Simulation summary

formula & symmetry & case & method & remark & result & measured \\
\hline
monoclinic Zn3Sb2 & C2/m & - & GGA-PBEsol & - & calculated Eg 0.00 eV & - \\
cubic Ba6SnO8 & Fm-3m & under biaxial strain of -3% in the (001) plane & HSE06 hybrid DFT & doubtful: two programs disagree under PBEsol & total energy per atom referenced to zero strain 19.54 meV/atom & - \\
MgPb3S4 & C2/m & +1% biaxial strain in the (001) plane & HSE06 hybrid DFT & - & calculated Eg 1.40 eV & - \\
orthorhombic Mn5Fe & Cmmm & - & r2SCAN meta-GGA & - & νH 0.258; longitudinal sound speed in the polycrystalline material 4.979 km/s; isotropic aggregate VS 2.845 km/s; ΘD (elastic) 382.8 K & - \\
monoclinic Sr4SbNBr2 & P2_1/m & - & HSE06 hybrid DFT & - & calculated min. direct gap 1.044 eV & - \\
Ca2NiAu3Ga4 & P-4m2 & +1.2% biaxial strain in the (100) plane & r2SCAN+rVV10 & - & D(E) averaged from about 0.2 eV below to about 0.2 eV above EF 0.440 states/eV per atom; direction-averaged in-plane stress σip (positive for tension) 1.583 GPa & - \\
trigonal CsScMnI6 & P312 & under biaxial strain of +3% in the (0001) plane & MGGAC & - & largest single-site spin moment (m_max) 4.539 μB & - \\
hexagonal Ti2Sb & P6_3/mmc & - & HSE03 & - & B0 126 GPa & - \\
CuBS2 & I-42d & - & GGA-PBEsol & - & hole eff. mass (directional harmonic avg.) 0.596 m_e & - \\
tetragonal ScSnN2 & P4/mmm & - & WC & doubtful: it includes the strain energy of another functional's geometry & enthalpy of formation -0.91 eV/atom & - \\
orthorhombic AgSbS2 & Pnma & under biaxial strain of -0.5% in the (010) plane & HSE06 hybrid DFT & - & calculated Eg 1.96 eV & unstrained AgSbS2 (phase not stated): band gap 1.72 eV \\
tetragonal Ba2Pt3CuSn4 & P-4m2 & at a pressure of 1 GPa & GGA-PBEsol & - & D(E) averaged from about 0.2 eV below to about 0.2 eV above EF 0.501 states/eV per atom & - \\
rhombohedral CdGa4P4Se & R3m & - & GGA-PBEsol & - & cell volume per atom 21.4 Å^3/atom & - \\
orthorhombic Cu2ZnSnS4 & Pmn2_1 & at a pressure of 12 GPa & GGA-PBEsol & - & calculated min. direct gap 0.400 eV & - \\
tetragonal TiW2Al5 & P4/mmm & - & BEEF-vdW & - & enthalpy of formation -0.17 eV/atom & - \\
Hf3ZrO8 & Amm2 & +3% biaxial strain in the (001) plane & r2SCAN meta-GGA & - & first-shell Zr bond distance (max.) 2.101 Å; perpendicular strain ε⊥ along the (001) normal -1.087 % & - \\
orthorhombic Ru4NiCu3Al8 & Amm2 & under biaxial strain of +1% in the (010) plane, other dimensions fixed & WC & - & calculated Eg 0.00 eV & - \\
C12H10Br2CdN2O4 & P-1 & - & rVV10 & - & lowest zone-center optical phonon frequency (negative if imaginary) 21.12 cm-1 & - \\
monoclinic CdHgS2 & P2_1 & - & MACE-MPA-0 (machine-learned potential) & - & cell volume per atom 26.7 Å^3/atom & - \\
monoclinic Bi2Te3O10 & C2/c & under biaxial strain of -1.5% in the (001) plane & HSE06 hybrid DFT & - & calculated Eg 3.92 eV & - \\
monoclinic InAl4BP6 & Cm & - & HSE06 hybrid DFT & - & absorption edge at α = 10 μm⁻¹ 3.733 eV; spectral reflectance at 589 nm 25.43 %; n(589 nm) 3.034; extinction coefficient κ (λ = 589 nm) 0.027; n(193 nm) 2.180; extinction coefficient κ (λ = 193 nm) 3.179 & - \\
cubic NbPt3 & Pm-3m & - & HSE06 hybrid DFT & - & stiffness matrix element C44 63.11 GPa; νH 0.390; longitudinal sound speed in the polycrystalline material 4.477 km/s; isotropic aggregate VS 1.900 km/s; ΘD (elastic) 256.4 K & - \\
BaLaNiSbO6 & Cm & - & PBE0-1/3 & - & total magnetic moment per atom 0.20 Bohr magnetons per atom & - \\
Sc2S3 & Fddd & at 0.5 GPa & GGA-PBEsol & - & hole eff. mass (directional harmonic avg.) 0.420 m_e & - \\